Computed values

amorphous 1:3:2 indium-gallium-zinc oxide, O atom (neighbours Zn at 1.95 Å (which has 4 O), Zn at 2.04 Å (4 O), In at 2.10 Å (5 O), In at 2.14 Å (6 O)), quenched, defect-free, sample ID 2, 1 eV broadening applied, energy calibrant: measured ZnO peak | r2SCAN with a full core hole (remark: such values missed their lab check; a learned potential made the glass) | O K-edge absorption onset at a cross section of 0.25 Mb: 531.94 eV | centroid energy of the O K-edge absorption spectrum between 528 and 548 eV: 538.81 eV | location of the 1st of 4 maxima in the O K-edge absorption cross-section: 533.6 eV | O K-edge absorption peak energy (2nd of 4 peaks): 536.8 eV | position of the 3rd of 4 oxygen K-edge X-ray absorption peaks: 541.5 eV | O K-edge NEXAFS peak position (4th of 4): 544.6 eV
H-containing amorphous SiBCN (8 at.% H, simulated as Si28B24N54C8H10), reaction Si-N + HF → Si-F + H-N of one molecule with one Si-N bond, at one 1.86 Å bond picked for a low transition state, with the attacked Si bonded to 3 N and 1 C, and the leaving N to 3 Si at angles of 107° and 119° to the bond, before the molecule comes | r2SCAN+rVV10 (remark: the glass is a bond-switching model) | q_Bader(attacked Si): 2.89 e | partial charge (Bader) on the leaving N: -2.25 e
quartz (SiO2) [P3221], H_i–As_Si pair, charge -1, spin 1/2, about C1 symmetry, nucleus: H with 1 O at 0.97 Å, part of the defect, 2.55 Å from the atom with the most spin | HSE06 (remark: this charge is never the stable one) | ¹H principal hyperfine coupling constant (smallest in magnitude): -2.81 MHz | ¹H principal hyperfine coupling constant (intermediate in magnitude): -5.33 MHz | strongest principal component of the ¹H hyperfine interaction: 7.78 MHz
Pbca-Hf0.5Zr0.5O2 (antipolar orthorhombic polymorph), in-plane cell vectors of the polar phase's (001) plane scaled by -1% biaxial strain, own orientation of lowest energy, one special quasi-random Hf16Zr16O64 cell | HSE06 on r2SCAN+rVV10 geometries (remark: not checked against measurements) | theoretical energy gap: 5.7 eV
Pd5Cu5B2 [F-43m], at the r2SCAN equilibrium geometry | LAK + Boltzmann transport with a constant mean free path (remark: the same calculation in r2SCAN missed its lab check; may not be converged) | ordinary Hall effect (OHE) coefficient at 295 K (weak field, negative for electrons): -3.41 ×10⁻¹⁰ m³/C
gas-phase ion-pair formation e⁻ + As(NMe2)2 → As(NMe2)⁺ + NMe2⁻ + e⁻ | B2GP-PLYP-D3(BJ)//ωB97X-D3(BJ) (remark: not checked against measurements; spin-contaminated) | thermodynamic threshold (T = 0 K): 8.72 eV
wurtzite AlN with Sc on 50% of the cation sites, stress-free, one quasi-random Al24Sc24N48 cell | r2SCAN+rVV10 | ECN(Al): 3.9 | average bond distance of Al to its bonded neighbors: 1.914 Å | ECN(Sc): 4.1 | average bond distance of Sc to its bonded neighbors: 2.097 Å | ECN(N): 3.8 | average bond distance of N to its bonded neighbors: 1.985 Å
cyclo[CH2CH2CH2CHCH] adsorbed on N-terminated ε-TaN(10-11) | detailed balance with unit sticking on optB88-vdW//rev-vdW-DF2 (remark: the same calculation in rev-vdW-DF2 missed its lab check on binding energies) | base-10 logarithm of the desorption rate constant in s⁻¹ at 200 °C: -2.9 | base-10 logarithm of the desorption rate constant in s⁻¹ at 300 °C: 0.8 | base-10 logarithm of the desorption rate constant in s⁻¹ at 400 °C: 3.3
otherwise H-terminated Si(001)-2×1, band of the wag of BH2 bonded to two Si (one mode per cell) at the reacting site after the step B2H6(g) → BH3* + BH3(g) (at the two atoms of one dimer (bare Si and bare Si)), cell area 2.4 nm² | PBEsol (remark: not checked against measurements; the product may have lower forms) | infrared intensity per cell for polarization perpendicular to the surface: 0.4 km/mol
OH-covered bixbyite-type In2O3(111) with 3.4 nm⁻² bridge-bonded OH, after one-for-one Cl-for-OH exchange of 2.3 OH nm⁻², 1.78 nm² surface cell | rev-vdW-DF2//r2SCAN+rVV10 | surface-modification-induced change in vacuum level relative to the electrostatic potential at the slab center: 1.24 eV
gas-phase dissociative electron attachment e⁻ + CH2Ph → C7H6⁻ (SMILES [CH]c1ccccc1) + H, parent molecule: benzyl radical | PBE0-D3(BJ)//ωB97X-D3(BJ) (remark: not checked against measurements) | thermodynamic threshold (T = 0 K): 3.58 eV
hexagonal GeO2, V_Ge–F_O pair, most stable geometry for each charge state | r²SCAN (remark: not checked against measurements) | Ω_rel at q = 0: -13.0 Å^3
pristine (100) surface of TiN, reaction SiPh(OMe)3 → C9H13O3Si* + H* (by C-H scission, with the H going to the surface's N; SiPh(OMe)3 = trimethoxy(phenyl)silane), 1.16 nm² supercell | r2SCAN+rVV10 (remark: this method missed its lab check on barriers; crowded by its periodic images) | reaction barrier from the adsorbed state: 1.42 eV
hydroxylated HfO2 (monoclinic) (-111), 2.3 terminal + 2.3 bridging OH/nm^2, reaction O-H* + Ru(EtCp)(dmpd) → O-Ru(EtCp)* + Hdmpd (first ligand exchange; dmpd = 2,4-dimethylpentadienyl), 1.31 nm² surface cell | RPBE//r2SCAN+rVV10 (remark: r2SCAN+rVV10 missed its lab check on barriers; the saddle may be that of another motion) | energy barrier measured from the adsorbed state: 1.02 eV | ΔE‡ measured from the infinitely separated reactants: 1.47 eV | reverse barrier height with respect to the products in their adsorbed state: 0.11 eV | overall kinetic barrier for reaction and desorption (largest cumulative climb between any state and a later one): 1.98 eV
bulk InAs (F-43m) in which 1.56% of the arsenic sites are occupied by silicon (impurity density 2.8×10²⁰ cm⁻³), regular array of uncharged dopant atoms, r2SCAN+rVV10-optimized cell of the undoped host, spin-orbit effects omitted | TASK on r2SCAN geometries (remark: not checked against measurements) | band velocity at the Fermi surface normalized to the undoped band's (corrected for the dopant array's band folding): 0.97 | Fermi-surface spectral weight of the unfolded band: 90 % | Si-derived fraction of the band at the Fermi level EF: 3.5 % | contribution of the replaced host atom to the band at the Fermi surface before doping: 1.2 %
amorphous 10:1:1 indium-gallium-zinc oxide, O atom (bonded to 4 In at 2.12 to 2.34 Å), pristine structure from quench run 4 | LAK on r2SCAN geometries (remark: such values missed their lab check; a learned potential made the glass) | nuclear quadrupole coupling constant C_Q of ¹⁷O: 2.33 MHz
Mo(110)-(2×1) with 0.5 ML of O in threefold hollow sites, C atom (in CHO2; bonded to H and 2 O) of reacted HCOOH (split into CHO2 (on Mo) and H (on O)), areal coverage of 0.89 per square nanometer | r2SCAN on r2SCAN+rVV10 geometries (remark: other products may be lower) | Bader atomic charge q(C) in the electronic ground state: 1.62 e | final-state partial charge on C from Bader analysis, including the charge of the core hole: 0.37 e | Bader electrons gained by the adsorbate upon core-hole creation (overestimates the charge transfer): 0.98
zircon-type HfSiO4, F_O, charge 0, spin 1/2, about Cs symmetry, nucleus: O with 1 Si at 1.64 Å and 2 Hf at 2.10 to 2.29 Å, 2.85 Å from the atom with the most spin, mean of 2 alike | DD-PBE0 on HSE06 geometries (remark: this charge is never the stable one) | isotropic hyperfine interaction with the oxygen-17 nucleus: -47.3 MHz | ¹⁷O dipolar hyperfine coupling T (A∥ = a_iso + 2T): -10.4 MHz | Voronoi spin population of the atom: 0.075 electrons
gas-phase dissociation Ga(tBu) → Ga + tBu | ωB97M-V//ωB97X-D3(BJ) (remark: not checked against measurements) | energy required to break the bond at T = 0 K: 2.12 eV
the Σ3 (111)[1-10] symmetric tilt grain boundary (coherent twin) in fcc Ag | r2SCAN + Landauer transport (remark: this method missed its lab check) | RA product: 0.0111 fΩ m² | mean reflection coefficient for electrons: 0.954 % | Landauer conductance per unit area: 0.8577 ×10¹⁵ S/m²
Li adatom on a free-standing 1H-WSe2 monolayer with two neighbouring V_Se2 column vacancies, top and bottom Se missing in each | r2SCAN+rVV10 (remark: not checked against measurements; assumes that the spin changes freely) | ΔE‡ for passage through the sheet, relative to the landing site: 1.28 eV
dissociative attachment process e + FeH(CO)3 → H⁻ + Fe(CO)3 in the gas phase | ωB97M-V//ωB97X-D3(BJ) (remark: not checked against measurements) | thermodynamic threshold (T = 0 K): 1.90 eV
OH adsorbed on Si/Ti-terminated Ti5Si3(0001), surface cell area 1.44 nm² | rev-vdW-DF2 (remark: the surface itself rearranges; the program warned about an electronic state) | Φ at 10.4 adsorbates per nm²: 4.04 eV | average Bader charge per adsorbate at a coverage of 10.4 nm⁻²: -0.73 e | Φ at 14.6 adsorbates per nm²: 4.29 eV | average Bader charge per adsorbate at a coverage of 14.6 nm⁻²: -0.72 e
Rh(C2H4)Cl2* → RhCl2* + C2H4* on Rh(111) | rev-vdW-DF2 (remark: this method puts whole depositions too far uphill) | ΔrE for separately adsorbed species: -0.03 eV
the gas-phase dissociative ionization e⁻ + B(OMe)2 → B(OMe) + OCH3⁺ (rearranged) + 2 e⁻ | CCSD(T)//ωB97X-D3(BJ) (remark: not checked against measurements) | thermodynamic threshold (T = 0 K): 10.70 eV
amorphous 4:2:3 indium-gallium-zinc oxide, O atom (neighbours Ga at 1.93 Å (which has 5 O), Zn at 2.02 Å (5 O), In at 2.24 Å (6 O), In at 2.26 Å (6 O)), quenched, defect-free, sample ID 2, 1 eV broadening applied, energy calibrant: measured ZnO peak | r2SCAN with a full core hole (remark: such values missed their lab check; a learned potential made the glass) | O K-edge absorption onset at a cross section of 0.25 Mb: 531.84 eV | centroid energy of the O K-edge absorption spectrum between 528 and 548 eV: 538.60 eV | location of the 1st of 2 maxima in the O K-edge absorption cross-section: 533.5 eV | O K-edge absorption peak energy (2nd of 2 peaks): 540.2 eV
La,Ga-codoped polar orthorhombic (Pca2_1) Hf0.5Zr0.5O2 with La on 3.12% and Ga on 3.12% of the cation sites and compensating vacancies on 1.56% of the O sites, zero stress, one Hf15Zr15LaGaO63 SQS supercell, coherent switching, oxygen moving across the cation planes, Pbcm pathway | r²SCAN (remark: not checked against measurements) | energy barrier for polarization reversal: 149.2 meV per formula unit | ΔE between final and initial polarization states, E_final − E_initial, with dopants kept on their original sites: 0.0 meV per formula unit | ½ΔP on switching, c-axis component: 68.4 μC/cm²
pseudomorphic Zn/V(110) | r2SCAN+rVV10 (remark: this method missed its lab check on wetting; the slab's magnetism may be an artefact) | ΔE per atom for adding monolayer 2 from unstrained bulk metal: -0.11 eV | ΔE per atom for adding monolayer 3 from unstrained bulk metal: 0.00 eV | energy of the substrate-capped first monolayer relative to the uncapped overlayer, per film atom: 0.87 eV
bare rutile-phase TiO2(110) slab, reaction Ti(HCOO)3* + HCOOH(g) → Ti(HCOO)4* + H* (on O) at a top Ti atom (originally bonded to 5 O), 1.15 nm² surface cell | r2SCAN+rVV10 (remark: not checked against measurements; a state may be metastable; sensitive to the slab's thickness) | ΔE_uptake of the ligand: -0.85 eV
model native oxide of Mo: a-MoO3, 4.1 OH nm⁻², reaction OH* + H2 → H* + H2O, lateral cell area 1.46 nm², under 10 Pa of gas | transition-state theory on HSE06-D3(BJ)//r2SCAN+rVV10 (remark: r2SCAN+rVV10 missed its lab check on barriers; a higher saddle may lie on the way; a lower path may exist; one patch of a glass that a learned potential made) | Arrhenius activation energy of the reaction from the adsorbed state at 250 °C: 1.42 eV | log10(k/s⁻¹) from the adsorbed state at 250 °C: -2.6 | decadic logarithm of the reverse reaction rate constant, k in s⁻¹, at 250 °C: 11.9 | log10 of the reaction probability at 250 °C: -18.5
ordered InAs0.25P0.75 [P-43m], N_P, ordered alloy, under the most favorable growth conditions for the defect, Δμ_N = -1.03 eV and Δμ_P = -0.7 eV relative to the elemental phases | r2SCAN+rVV10 with HSE06 band edges (remark: not checked against measurements) | defect formation energy of the 0 charge state for EF at the valence band edge: 1.67 eV | formation energy ΔEf with the Fermi level at the center of the bandgap: 1.67 eV
TiN(001)/a-HfO2/TiN(001) stack, N atom (bonded to 6 Ti at 2.09 to 2.15 Å; 3.0 Å from the defect's centre; 2.1 Å into the electrode from the electrode's outer plane) at an N vacancy (4.2 Å into the electrode from the electrode's outer plane) in a stack | PBEsol ΔSCF on r2SCAN geometries (remark: atoms' shifts narrowly missed their lab check; one small model of the interface; the stack has a lower, rebuilt form) | N 1s chemical shift relative to the same atom in the absence of the defect: 0.05 eV | N 1s binding-energy shift excluding final-state screening, vs. the same atom with no defect: 0.03 eV | final-state (screening) contribution to the N 1s binding energy shift relative to the same atom in the defect-free structure: 0.02 eV